Computed values

bare W(110), reaction Si(nPr)(OMe)3 → C6H15O3Si* + H* (by C-H scission; Si(nPr)(OMe)3 = trimethoxy(propyl)silane), 1.13 nm² cell by r²SCAN+rVV10 => Bader charge of the reacting W atom at the transition state 0.19 e, Bader charge of the reacting C atom at the transition state 0.30 e, Bader charge of the reacting H atom at the transition state -0.18 e
gas-phase dissociative ionization e⁻ + InMe(dmp) → In(dmp)⁺ + CH3 + 2 e⁻, dmp: 3-dimethylaminopropyl by B2GP-PLYP-D3(BJ)//ωB97X-D3(BJ) (remark: not checked against measurements) => thermochemical onset at 0 K 7.42 eV
cubic nickel diarsenide, at the r2SCAN equilibrium geometry by hybrid DFT (HSE06) => resistivity–mean free path product, constant-λ approximation 39.2 ×10⁻¹⁶ Ω m²
bare copper(111), trichloro(cyclopentadienyl)hafnium adsorbed, lateral cell area: 0.88 nm² by transition-state theory on r²SCAN+rVV10 => activation energy for molecular desorption from the Arrhenius equation at 250 °C 1.06 eV, log10 of the attempt frequency for molecular desorption in s⁻¹ at 250 °C 17.7, log10[k_des,mol (s⁻¹)] at 150 °C 5.0, log10[k_des,mol (s⁻¹)] at 250 °C 7.5, log10[k_des,mol (s⁻¹)] at 350 °C 9.1, log10[k_des,mol (s⁻¹)] at 450 °C 10.3